Calculated properties

LaVS₄ (I4₁/acd) by r2SCAN+rVV10 -> net magnetic moment 0.00 μB/atom
Pd₅C₃Bi (Cm) by DFT-r2SCAN -> net magnetic moment 0.00 μB/atom
Cu₂Ru₂O₅ (Pmmn) by DFT-r2SCAN -> net magnetic moment 0.00 μB/atom
AuScO (P-1) by r2SCAN+rVV10 -> net magnetic moment 0.00 μB/atom
Ba3Mn2Ni4As6 (I4/mmm) by DFT-r2SCAN -> net magnetic moment 0.00 μB/atom
Fe4Se5 (P4/n) by r2SCAN+rVV10 -> net magnetic moment 0.00 μB/atom
BaMg₃Cd₂Bi₄ (P3̄m1) by DFT-r2SCAN -> net magnetic moment 0.00 μB/atom
Mn₂SBr₂ (R3m) by r2SCAN+rVV10 -> net magnetic moment 0.00 μB/atom
CuCoB₂O₅ (P2₁/c) by r2SCAN+U -> net magnetic moment 0.00 μB/atom
TiV₂O₅ (Cc) by r2SCAN+U -> net magnetic moment 0.00 μB/atom
Zr3Se5 (P21) by r2SCAN+rVV10 -> net magnetic moment 0.00 μB/atom
Ca₃ZnCoO₆ (Cc) by r2SCAN+U -> net magnetic moment 0.00 μB/atom
BiFeMoSbO₇ (Cc) by r2SCAN+rVV10 -> net magnetic moment 0.00 μB/atom
Fe6Zn (C2/m) by DFT-r2SCAN (remark: the magnetic order is undecided) -> net magnetic moment 2.27 μB/atom
CrBi₃As (P4/nmm) by r2SCAN+rVV10 -> net magnetic moment 0.00 μB/atom
Pd4In3Ge (Im-3m) by DFT-r2SCAN -> net magnetic moment 0.00 μB/atom